DFT results

crystal; case; method; remark; kinetic isotope effect on the forward rate, hydrogen over deuterium (at 125 °C); kinetic isotope effect on the forward rate, hydrogen over deuterium (at 400 °C); kinetic isotope effect on the reverse rate, hydrogen over deuterium (at 125 °C); kinetic isotope effect on the reverse rate, hydrogen over deuterium (at 400 °C)
V_N near the SiO2/GaN(1-100) interface; 0.5 Å into the GaN from interface 1, total charge +1, reaction: the N vacancy + H2 → 2 H on its cations; r2SCAN + harmonic transition-state theory; "one path at one site in one model; may include a change elsewhere in the stack; only one step of a longer route, starting from an intermediate; only H's modes are counted; no tunnelling; not checked against measurements"; 2.5; 2.1; 1.6; 1.5
near-interface Ge dangling bond with three Ge back-bonds at HfO2/Ge(001); 0.6 Å into the Ge from interface 1, the upper (001) face of Ge against HfO2, total charge 0, reaction: Ge-H → bare Ge + H in a nearby bond; r2SCAN + harmonic transition-state theory; "one path at one site in one model; a route with other bond changes is lower; only H's modes are counted; no tunnelling; not checked against measurements"; 2.1; 1.7; 1.7; 1.5